Formula	Space group	Case	Method	Result
Sr2CuIn3	Cm	-	r2SCAN meta-GGA	enthalpy of formation -0.45 eV atom⁻¹
Gd4Te7	P-42m	-	r2SCAN meta-GGA	rigidity modulus 32 GPa; Young's modulus (Y) 80 GPa
Sc7Si2Te2	Imm2	-	DFT (PBEsol)	average linear CTE at room temperature from full quasi-harmonic PBEsol calculations 12.2 ppm/°C; fraction of the positive contribution to thermal expansion canceled by modes with negative Grüneisen parameters at room temperature (PBEsol) 0.00 %
HfTi4N4	I4/m	-	r2SCAN, with independent particles	film k at 365 nm 2.02; refractive index n of the film at 365 nm 1.49
ordered Mg0.5Hg0.5SnAs2	I-4	-	Boltzmann equation in r2SCAN+rVV10	wave-like tunneling fraction of the lattice thermal conductivity at room temperature from the Boltzmann transport equation with r2SCAN 2.89 %; κ_L,max/κ_L,min (r2SCAN+vdW, 300 K) 1.19; smallest principal value of the lattice thermal conductivity tensor at room temperature from r²SCAN with van der Waals interactions 2.10 W/(m K); mode-averaged phonon linewidth normalized by frequency at room temperature in r2SCAN with van der Waals corrections 1.9 %; κ_l,avg (300 K, phonon BTE, r2SCAN) 2.37 W/(m K)
orthorhombic Ca2Ge	-	-	r2SCAN meta-GGA	theoretical density 3.04 g/cc; formation energy with respect to competing phases -74 meV atom⁻¹; cohesive energy E_c 3.41 eV atom⁻¹
marcasite-type FeP2	Pnnm	-	r2SCAN+rVV10	rigidity modulus 172 GPa; Young's modulus (Y) 398 GPa
CdInSbTe	R3m	-	r2SCAN's bands fitted to HSE06's (with spin-orbit coupling)	band-gap energy of the bands employed, from HSE06 with spin-orbit coupling (SOC) 0.54 eV
KSn	I41/acd	temperature: 600, carriers: holes, doping: 19	r2SCAN meta-GGA	best-to-worst-axis S²σ ratio at 600 K from AMSET, at the hole concentration that maximises the best-axis S²σ 2.9; p-type zT_max at 600 K for an assumed κ_lat 0.13; valence-band deformation potential 0.6 eV; high-frequency dielectric constant used as input to AMSET 8.8; static dielectric constant ε_s (AMSET input) 13.2; effective energy of the polar optical phonons 13 meV
thiospinel Ni2CoS4	-	-	r2SCAN, from the Fermi surface	mean free-carrier plasma frequency ω_pl 2.69 eV
ScGa(BO3)2	R-3	-	HSE06 hybrid DFT	lattice thermal conductivity along the a axis at room temperature from the Boltzmann transport equation with HSE06 14.52 W/(m K); κ_lat along the b axis at room temperature from the phonon Boltzmann equation in HSE06 14.52 W/(m K); c-axis κ_l at room temperature obtained by solving the BTE at the HSE06 level 12.24 W/(m K); thermal-conductivity-weighted median phonon mean free path at room temperature from HSE06 BTE calculations 37.6 nm; direction-averaged LTC in the isotopically pure limit at room temperature (phonon BTE at the HSE06 level) 13.97 W/(m K); relative weight of the four-phonon channel in the scattering of phonons that carry heat, from HSE06-based Boltzmann transport at room temperature 3.0 %
cubic Laves phase GdNi2	-	-	r2SCAN meta-GGA	enthalpy of formation -0.33 eV atom⁻¹
LiAu2Ga2	Pmmn	-	r2SCAN+rVV10, from the Fermi surface	mean free-carrier plasma frequency ω_pl 7.09 eV
Mg3CdSe4	P-43m	-	strained cells' levels (r2SCAN, without spin-orbit coupling)	deformation potential Ξ of the conduction band 3.0 eV
Y3InO6	Ia-3	temperature: 300, grain: 20	Boltzmann equation in r2SCAN	⟨Γ/ω⟩ (phonon BTE, r2SCAN, 300 K) 1.72 %
CdInAsS	Pmn21	temperature: 300	HSE06 hybrid DFT	lattice thermal conductivity along the most conductive direction at room temperature from the Boltzmann transport equation with HSE06 13.79 W/(m K); direction-averaged LTC in the isotopically pure limit at room temperature (phonon BTE at the HSE06 level) 12.78 W/(m K); relative weight of the four-phonon channel in the scattering of phonons that carry heat, from HSE06-based Boltzmann transport at room temperature 20.2 %; thermal-conductivity-weighted median phonon mean free path at room temperature from HSE06 BTE calculations 268.3 nm; lattice thermal conductivity along the a axis at room temperature from the Boltzmann transport equation with HSE06 13.79 W/(m K); κ_lat along the b axis at room temperature from the phonon Boltzmann equation in HSE06 11.37 W/(m K)
Sc2CoCuSn2(011) surface	Pmc21	spin polarization neglected	DFT (PBEsol)	specific surface energy 1.25 J/m2
ordered inverse spinel Zn2TiO4	-	-	derived from the Bethe-Salpeter equation (on r2SCAN's bands, from G0W0's gap), with any spin-orbit correction	first bright exciton energy with spin-orbit correction 4.23 eV
CdBe4Te5	I-4	-	DD-r2SCANH with spin-orbit coupling	computed E_gap 2.88 eV
Ba3BP3O12	Ibca	gap: HSE06, wavelength: 589, thickness: 500	r2SCAN with independent particles and HSE06's gap, at long wavelengths	long-wavelength refractive index (IPA) 1.63; independent-particle birefringence Δn in the long-wavelength limit 0.021
hexagonal InGaO3(21-30) surface	-	-	r2SCAN meta-GGA	specific surface energy 1.36 J/m2
Na6Ca3U2O12	C2	-	r2SCAN meta-GGA	volume per atom 14.2 Å³ per atom
HfIn4C4	P-3m1	-	DFT (PBEsol)	enthalpy of formation 0.65 eV atom⁻¹
Mg2NbN3	P21/c	temperature: 600, bands: hse06, carriers: holes, doping: 19	strained cells' levels (r2SCAN, without spin-orbit coupling)	valence-band deformation potential 2.3 eV